Ta2Ti3CN4 in P-6m2, No. 187 / PBEsol / density 9.387 g/cm³ / mean distance to the nearest neighbour 2.166 Å / lattice constant a 2.921 Å / lattice constant c 13.73 Å / mean distance from the Ti site to its 6 nearest neighbours 2.151 Å
Hf3Fe2Ni in P4/mmm, No. 123, +2% uniaxial strain parallel to [100] / PBEsol (remark: without LO-TO splitting) / highest zone-center phonon frequency 222 cm⁻¹